DFT results

Co₂Mg₇O₉ (I4/mmm) by a search for hops corrected in HSE06 (with a learned potential, which alone relaxed some or all structures) (remark: here with no correction for the supercell's size) -> Em(V_O) along the lowest-barrier path (HSE06) 2.16 eV
In₂O₆TiZn (Pmmn), ion: O, by: vacancy, directions: 1 by a search for hops corrected in HSE06 (with a learned potential, which alone relaxed some or all structures) (remark: here with no correction for the supercell's size) -> Em(V_O) along the lowest-barrier path (HSE06) 1.22 eV
CaBiZnVO6 (Pnma), ion: O, by: vacancy, directions: 1 by a search for hops corrected in HSE06 (with a learned potential, which alone relaxed some or all structures) (remark: here with no correction for the supercell's size) -> Em(V_O) along the lowest-barrier path (HSE06) 0.31 eV
orthorhombic CaO₃Ti (Pnma), ion: O, by: vacancy, directions: 1 by a search for hops corrected in HSE06 (with a learned potential, which alone relaxed some or all structures) (remark: here with no correction for the supercell's size) -> Em(V_O) along the lowest-barrier path (HSE06) 0.32 eV
Li₄O₆TeZn (C2/m), ion: O, by: vacancy, directions: 1 by HSE06 (on a learned potential's structures, which DFT didn't relax again where its forces were small, with any size correction from that potential's own relaxations, and in HSE06's lattice) (remark: here with no correction for the supercell's size) -> Em(V_O) along the lowest-barrier path (HSE06) 2.52 eV
ZrGeO4 (I41/a), ion: O, by: vacancy, directions: 1 by a search for hops corrected in HSE06 (with a learned potential, which alone relaxed some or all structures) -> Em(V_O) along the lowest-barrier path (HSE06) 1.34 eV
Cs2RaO2 (R-3m), ion: O, by: vacancy, directions: 1 by a search for hops corrected in HSE06 (with a learned potential, which alone relaxed some or all structures) -> Em(V_O) along the lowest-barrier path (HSE06) 0.38 eV
Fe₂O₃ (Ia3̄), ion: O, by: vacancy, directions: 1 by a search for hops corrected in HSE06 (with a learned potential, which alone relaxed some or all structures) -> Em(V_O) along the lowest-barrier path (HSE06) 0.76 eV
GdLaO₆U (P2₁/m), ion: O, by: vacancy, directions: 1 by a search for hops corrected in HSE06 (with a learned potential, which alone relaxed some or all structures) -> Em(V_O) along the lowest-barrier path (HSE06) 0.06 eV
La3NbO7 (Cmcm), ion: O, by: vacancy, directions: 1 by HSE06 (on a learned potential's structures, which DFT didn't relax again where its forces were small, with any size correction from that potential's own relaxations, and in HSE06's lattice) (remark: here with no correction for the supercell's size) -> Em(V_O) along the lowest-barrier path (HSE06) 0.84 eV
MnNaO₆WY (Pc), ion: O, by: vacancy, directions: 1 by HSE06 (on a learned potential's structures, which DFT didn't relax again where its forces were small, with any size correction from that potential's own relaxations, and in HSE06's lattice) (remark: here with no correction for the supercell's size) -> Em(V_O) along the lowest-barrier path (HSE06) 1.20 eV
Al₂O₆W (P3̄1m), ion: O, by: vacancy, directions: 1 by a search for hops corrected in HSE06 (with a learned potential, which alone relaxed some or all structures) (remark: here with no correction for the supercell's size) -> Em(V_O) along the lowest-barrier path (HSE06) 1.87 eV
Co4B6O13 (I-43m), ion: O, by: vacancy, directions: 1 by a search for hops corrected in HSE06 (with a learned potential, which alone relaxed some or all structures) (remark: here with no correction for the supercell's size) -> Em(V_O) along the lowest-barrier path (HSE06) 0.84 eV
La₃Li₃O₁₂W₂ (Ia3̄d), ion: O, by: vacancy, directions: 1 by HSE06 (on a learned potential's structures, which DFT didn't relax again where its forces were small, with any size correction from that potential's own relaxations, and in HSE06's lattice) (remark: here with no correction for the supercell's size) -> Em(V_O) along the lowest-barrier path (HSE06) 1.16 eV